Computed values

Task: estimate the HSEsol result for rocksalt SrSe (space group Fm-3m, #225).
Answer: formation energy -2.3 eV per atom
As measured, it has a formation enthalpy of -385.8 kJ/mol (298 K).

Q: What does r2SCAN+rVV10 give for Y2Ni2I (space group P63/mmc, #194) (remark: the magnetic order is undecided)?
A: The largest atomic moment is 0.11 μB, the magnetisation is 0.02 T, the size of the spin polarisation at Fermi level is 28 % and the lead of parallel spins over the best other order is 0.0 meV per magnetic atom.

Q: What does r2SCAN+rVV10 give for Li2PtI6 (space group R-3, #148)?
A: The volume is 32 Å³ per atom.

Q: What does GGA-PBE give for CrHf(BO3)2 (space group P-1, #2)?
A: The calculated band gap is 0.9 eV.

Task: estimate the r²SCAN result for Re2TcRh2 (space group R3m).
Answer: formation energy -0.1 eV per atom

Q: What does r2SCAN+U give for Mn5O9 (space group C2/m)?
A: The formation energy is -1.8 eV per atom.

Task: estimate the r²SCAN result for Li2Ca (space group P6/mmm).
Answer: density 1.01 g/cm³, energy above competing phases 69 meV/atom, cohesive energy 1.70 eV/atom and states at Fermi level 0.64 per eV per atom

Task: estimate the r2SCAN+rVV10 result for LiAlS2 (space group P41212).
Answer: volume 20 Å³ per atom

Task: estimate the GGA-PBE result for Mo3Si4N9 (space group P-6m2, #187).
Answer: density 4.84 g/cm³, energy above competing phases 16 meV/atom, cohesive energy 6.13 eV/atom and states at Fermi level 0.08 per eV per atom

Q: What does r²SCAN give for WReFe2B2 (space group Pmn21, #31)?
A: The volume is 10 Å³ per atom.

Task: estimate the DD-r2SCANH with spin-orbit coupling result for Li2LuScO4 (space group P21/m, #11).
Answer: calculated band gap 7.3 eV

Q: What does r2SCAN+U give for NiCr3O6 (space group R3, #146)?
A: The largest atomic moment is 2.36 μB and the size of the spin polarisation at Fermi level is 100 %.

Task: estimate the r2SCAN+U result for Fe3F8 (space group P-1, #2).
Answer: net magnetic moment 0.4 μB per atom

Task: estimate the r²SCAN result for Ce3Th2O10 (space group R-3m, #166).
Answer: bulk modulus 193 GPa

Q: What does r²SCAN give for EuIrSb (space group Pnma, #62)?
A: The largest atomic moment is 6.69 μB, the magnetisation is 0.00 T, the size of the spin polarisation at Fermi level is 0.0 % and the lead of parallel spins over the best other order is -2 meV per magnetic atom.

Q: What does r²SCAN give for KFe2S2 (space group I4/mmm, #139)?
A: The volume is 19 Å³ per atom.